Calculated properties

* O vacancy with added F near the interface of Al2O3 on GaN(0001), 0.8 Å into the amorphous Al2O3 from interface 1, the Ga face, (0001), of GaN against Al2O3: hybrid DFT (HSE06) (remark: one site in one model; not checked against measurements) energy released on binding a free F atom, with the defect in charge state +1 both before and after 6.51 eV, F removal energy referenced to the free atom at E$_F$ = E$_v$ + E$_g$ of GaN (positive if bound) 5.12 eV
* V_O + F near the interface of a-Al$_2$O$_3$ on a-InGaZnO$_4$, 6.4 Å into the amorphous InGaZnO4 from interface 1: hybrid DFT (HSE06) (remark: one site in one model; the defect moves or rebonds away from this site; a lower structure may be missing; not checked against measurements) binding energy of F relative to a free F atom (positive if bound), Fermi level at the VBM of amorphous InGaZnO$_4$ 1.49 eV, dissociation energy for release of a free F atom, E$_F$ at midgap of a-InGaZnO$_4$ 2.80 eV, energy gain on capture of a free F atom (positive if bound), Fermi level at the a-InGaZnO$_4$ conduction band minimum 4.11 eV
* Ge dangling bond (backed by three O) with added F near the interface of nitrided GeO2 on Ge(001), 5.1 Å into the amorphous GeO2 from interface 1: DFT (r2SCAN) (remark: one site in one model; the defect moves or rebonds away from this site; the site was built around H, so may be tight; a lower structure may be missing; not checked against measurements) energy gained on binding a free fluorine atom when the Fermi level lies at the valence band maximum of germanium 5.25 eV, binding energy relative to an isolated F atom with the Fermi level at Ge midgap (positive = bound) 5.38 eV
* V_O + F near the interface of a-Al$_2$O$_3$ on a-In$_3$GaZn$_2$O$_8$, 1.3 Å into the amorphous In3GaZn2O8 from interface 1: hybrid DFT (HSE06) (remark: one site in one model; a nearby site is lower; a lower state of another sort isn't counted; a lower structure may be missing; not checked against measurements) binding energy of F relative to a free F atom (positive if bound), Fermi level at the VBM of amorphous In$_3$GaZn$_2$O$_8$ 2.73 eV, dissociation energy for release of a free F atom, E$_F$ at midgap of a-In$_3$GaZn$_2$O$_8$ 3.87 eV, energy gain on capture of a free F atom (positive if bound), Fermi level at the a-In$_3$GaZn$_2$O$_8$ conduction band minimum 5.00 eV
* regular Si-Si bond with added F near the interface of nitrided SiO2 on Si(001), 1.2 Å into the Si from interface 1: DFT (r2SCAN) (remark: one site in one model; not checked against measurements) energy gained on binding a free fluorine atom when the Fermi level lies at the valence band maximum of silicon 4.69 eV, binding energy relative to an isolated F atom with the Fermi level at Si midgap (positive = bound) 4.31 eV, F binding energy with respect to the isolated atom, Fermi energy at the conduction-band edge of Si (positive if binding is favourable) 4.25 eV
* N in place of O with additional F near the interface of amorphous SiO$_2$ atop amorphous InGaZnO$_4$ in model 2, 1.5 Å into the amorphous InGaZnO4 from interface 1: hybrid DFT (HSE06) (remark: one site in one model; an unsure charge correction; includes a wider rearrangement of the stack; not checked against measurements) energy released on binding a free F atom, with the defect in charge state +3 both before and after 3.66 eV
* V_O + F near the interface of a-HfO$_2$ on a-InGa$_3$Zn$_2$O$_8$, 6.3 Å into the amorphous InGa3Zn2O8 from interface 1: DFT (r2SCAN) (remark: one site in one model; a nearby site is lower; a lower state of another sort isn't counted; a lower structure may be missing; includes a wider rearrangement of the stack; not checked against measurements) binding energy of F relative to a free F atom (positive if bound), Fermi level at the VBM of amorphous InGa$_3$Zn$_2$O$_8$ 4.78 eV, dissociation energy for release of a free F atom, E$_F$ at midgap of a-InGa$_3$Zn$_2$O$_8$ 5.64 eV
* carbon dangling bond (three silicon neighbors) with added fluorine near the interface between SiO$_2$ and the polar faces of 4H-SiC, 0.9 Å into the 4H-SiC from interface 2, the C face, (000-1), of 4H-SiC against SiO2: DFT (r2SCAN) (remark: one site in one model; the site was built around H, so may be tight; a lower structure may be missing; not checked against measurements) energy released on binding a free F atom, with the defect in charge state 0 both before and after 3.90 eV, binding energy relative to an isolated F atom (positive if bound) with the Fermi level at the 4H-SiC valence band maximum 3.90 eV, binding energy relative to an isolated F atom with the Fermi level at midgap of 4H-SiC (positive = bound) 3.90 eV, F binding energy E$_b$ (free-atom reference, positive if bound, E$_F$ at the 4H-SiC CBM) 2.74 eV
* Si dangling bond (backed by two Si and one O) with added F near the interface of La-doped HfO2/SiO2 on Si(001), 0.4 Å into the Si from interface 4, the lower (001) face of Si against SiO2: hybrid DFT (HSE06) (remark: one site in one model; the site was built around H, so may be tight; a lower structure may be missing; not checked against measurements) energy released on binding a free F atom, with the defect in charge state 0 both before and after 6.19 eV, energy gained on binding a free fluorine atom when the Fermi level lies at the valence band maximum of silicon 5.94 eV, binding energy relative to an isolated F atom with the Fermi level at Si midgap (positive = bound) 6.19 eV, F binding energy with respect to the isolated atom, Fermi energy at the conduction-band edge of Si (positive if binding is favourable) 6.19 eV
* V_O + F near the interface of a-HfO$_2$ on a-InGaZnO$_4$, 2.4 Å into the amorphous InGaZnO4 from interface 1: HISS (remark: one site in one model; includes a wider rearrangement of the stack; not checked against measurements) energy released on binding a free F atom, with the defect in charge state +1 both before and after 5.82 eV
* an O vacancy with added F near the interface of amorphous Al2O3 on amorphous InGaZn4O7, 6.4 Å into the amorphous InGaZn4O7 from interface 1: DFT (r2SCAN) (remark: one site in one model; a lower structure may be missing; not checked against measurements) binding energy of F relative to a free F atom (positive if bound), Fermi level at the VBM of amorphous InGaZn$_4$O$_7$ 4.26 eV, dissociation energy for release of a free F atom, E$_F$ at midgap of a-InGaZn$_4$O$_7$ 4.92 eV
* an O vacancy with added F near the interface of amorphous HfO2 on amorphous SiO2, 1.2 Å into the amorphous HfO2 from interface 1: HISS (remark: one site in one model; includes a wider rearrangement of the stack; not checked against measurements) energy released on binding a free F atom, with the defect in charge state +1 both before and after 7.05 eV, energy gain on capture of a free F atom (positive if bound), Fermi level at the a-HfO$_2$ conduction band minimum 4.99 eV
* vacant O site with fluorine introduced, located close to where amorphous Al$_2$O$_3$ meets the (001) face of bixbyite In$_2$O$_3$, 5.2 Å into the amorphous Al2O3 from interface 1: DFT (r2SCAN) (remark: one site in one model; a nearby site is lower; a lower state of another sort isn't counted; a lower structure may be missing; includes a wider rearrangement of the stack; not checked against measurements) binding energy with respect to free atomic fluorine (positive if bound) for E$_F$ at the valence band edge of bixbyite-type In$_2$O$_3$ 6.24 eV, binding energy with respect to free atomic fluorine for a mid-gap Fermi level in bixbyite-type In$_2$O$_3$ (positive means favourable) 7.07 eV, binding energy relative to an isolated F atom with the Fermi level at the conduction band minimum of bixbyite In$_2$O$_3$ (positive = bound) 7.90 eV
* As dangling bond (backed by one As, one Ga and one In) with added F near the interface of Al2O3 on As-terminated In0.5Ga0.5As(001), 0.9 Å into the In0.5Ga0.5As from interface 1, the upper As-terminated (001) face of In0.5Ga0.5As against Al2O3: hybrid DFT (HSE06) (remark: one site in one model; the carrier is trapped on other atoms nearby; the site was built around H, so may be tight; a lower structure may be missing; the passivant doesn't stay bonded at the defect; the defect moves or rebonds away from this site; not checked against measurements) energy released on binding a free F atom, with the defect in charge state 0 both before and after 4.82 eV, binding energy relative to an isolated F atom (positive if bound) with the Fermi level at the valence band maximum of In$_{0.5}$Ga$_{0.5}$As 4.96 eV
* V_O + F near the interface of a-HfO$_2$ on a-In$_2$O$_3$, 5.4 Å into the amorphous HfO2 from interface 1: DFT (r2SCAN) (remark: one site in one model; a nearby site is lower; a lower state of another sort isn't counted; a lower structure may be missing; not checked against measurements) binding energy of F relative to a free F atom (positive if bound), Fermi level at the VBM of amorphous In$_2$O$_3$ 4.44 eV, dissociation energy for release of a free F atom, E$_F$ at midgap of a-In$_2$O$_3$ 5.01 eV, energy gain on capture of a free F atom (positive if bound), Fermi level at the a-In$_2$O$_3$ conduction band minimum 5.57 eV
* N dangling bond (back-bonded to two Si atoms) with added F near the Si$_3$N$_4$/Si(001) interface, 0.6 Å into the amorphous Si3N4 from interface 2: HISS (remark: one site in one model; the site was built around H, so may be tight; a lower structure may be missing; not checked against measurements) energy gained on binding a free fluorine atom when the Fermi level lies at the valence band maximum of silicon 1.03 eV, binding energy relative to an isolated F atom with the Fermi level at Si midgap (positive = bound) 0.33 eV, F binding energy with respect to the isolated atom, Fermi energy at the conduction-band edge of Si (positive if binding is favourable) -0.37 eV
* V_O + F near the interface of a-HfO$_2$ on a-InGaZn$_4$O$_7$, 2.7 Å into the amorphous InGaZn4O7 from interface 1: hybrid DFT (HSE06) (remark: one site in one model; not checked against measurements) energy released on binding a free F atom, with the defect in charge state +1 both before and after 5.61 eV
* O vacancy with added F near the interface of amorphous HfO2 on monolayer WSe2, 2.0 Å into the amorphous HfO2 from interface 1: HSE06+D3(BJ) (remark: one site in one model; includes a wider rearrangement of the stack; not checked against measurements) energy released on binding a free F atom, with the defect in charge state +1 both before and after 7.60 eV
* N vacancy with added F near the interface of SiO2 on the polar faces of GaN, 1.3 Å into the GaN from interface 1, the Ga face, (0001), of GaN against SiO2: DFT (r2SCAN) (remark: one site in one model; the defect moves or rebonds away from this site; includes a wider rearrangement of the stack; its rebonding leaves an atom further out short of a bond; its depth differs with its charge; not checked against measurements) energy released on binding a free F atom, with the defect in charge state +2 both before and after 4.66 eV, binding energy relative to an isolated F atom (positive if bound) with the Fermi level at the valence band maximum of GaN 3.20 eV, energy cost of removing the bound F as a free atom with E$_F$ at mid-gap of GaN 4.38 eV
* Ga dangling bond (backed by three N) with added F near the interface of SiO2 on the polar faces of Al0.25Ga0.75N, 0.5 Å into the Al0.25Ga0.75N from interface 1, the metal face, (0001), of Al0.25Ga0.75N against SiO2: HISS (remark: one site in one model; the site was built around H, so may be tight; a lower structure may be missing; the passivant doesn't stay bonded at the defect; the defect moves or rebonds away from this site; not checked against measurements) energy released on binding a free F atom, with the defect in charge state 0 both before and after 6.39 eV, energy released on binding a free F atom, with the defect in charge state -1 both before and after 6.40 eV, binding energy relative to an isolated F atom (positive if bound) with the Fermi level at the valence band maximum of Al$_{0.25}$Ga$_{0.75}$N 2.77 eV, energy cost of removing the bound F as a free atom with E$_F$ at mid-gap of Al$_{0.25}$Ga$_{0.75}$N 5.07 eV, F removal energy referenced to the free atom at E$_F$ = E$_v$ + E$_g$ of Al$_{0.25}$Ga$_{0.75}$N (positive if bound) 6.40 eV
* complex of fluorine with a Ge dangling bond (back-bonded to 2 Ge + 1 O) in the near-interface region of SiO$_2$ on Ge(001), 0.6 Å into the Ge from interface 1: HISS (remark: one site in one model; the site was built around H, so may be tight; a lower structure may be missing; not checked against measurements) energy released on binding a free F atom, with the defect in charge state 0 both before and after 5.02 eV, energy gained on binding a free fluorine atom when the Fermi level lies at the valence band maximum of germanium 4.75 eV, binding energy relative to an isolated F atom with the Fermi level at Ge midgap (positive = bound) 4.86 eV, F binding energy with respect to the isolated atom, Fermi energy at the conduction-band edge of Ge (positive if binding is favourable) 4.40 eV
* Ga dangling bond (backed by three N) with added F near the interface of Al2SiO5 on GaN(0001), 0.8 Å into the GaN from interface 1, the Ga face, (0001), of GaN against Al2SiO5: HISS (remark: one site in one model; the site was built around H, so may be tight; a lower structure may be missing; the passivant also bonds to other atoms; not checked against measurements) energy released on binding a free F atom, with the defect in charge state 0 both before and after 5.53 eV, binding energy relative to an isolated F atom (positive if bound) with the Fermi level at the valence band maximum of GaN 2.12 eV, energy cost of removing the bound F as a free atom with E$_F$ at mid-gap of GaN 4.15 eV, F removal energy referenced to the free atom at E$_F$ = E$_v$ + E$_g$ of GaN (positive if bound) 5.53 eV
* undercoordinated Si site (one dangling bond, back bonds to Ge, O and Si) with additional fluorine near the interface of HfO$_2$/SiO$_2$ on (001)-oriented Si$_{0.5}$Ge$_{0.5}$ pseudomorphically strained to Si, 0.6 Å into the Si0.5Ge0.5 from interface 1, the upper (001) face of Si0.5Ge0.5 against SiO2: DFT (r2SCAN) (remark: one site in one model; the site was built around H, so may be tight; a lower structure may be missing; not checked against measurements) energy released on binding a free F atom, with the defect in charge state 0 both before and after 6.15 eV, binding energy relative to an isolated F atom (positive if bound) with the Fermi level at the valence band maximum of Si$_{0.5}$Ge$_{0.5}$ 6.15 eV, energy cost of removing the bound F as a free atom with E$_F$ at mid-gap of Si$_{0.5}$Ge$_{0.5}$ 6.15 eV, F removal energy referenced to the free atom at E$_F$ = E$_v$ + E$_g$ of Si$_{0.5}$Ge$_{0.5}$ (positive if bound) 6.15 eV
* an O vacancy with added F near the interface of amorphous HfO2 on amorphous In3GaZn2O8, 0.8 Å into the amorphous HfO2 from interface 1: hybrid DFT (HSE06) (remark: one site in one model; the defect moves or rebonds away from this site; a lower structure may be missing; not checked against measurements) binding energy of F relative to a free F atom (positive if bound), Fermi level at the VBM of amorphous In$_3$GaZn$_2$O$_8$ 2.24 eV, dissociation energy for release of a free F atom, E$_F$ at midgap of a-In$_3$GaZn$_2$O$_8$ 3.37 eV, energy gain on capture of a free F atom (positive if bound), Fermi level at the a-In$_3$GaZn$_2$O$_8$ conduction band minimum 4.51 eV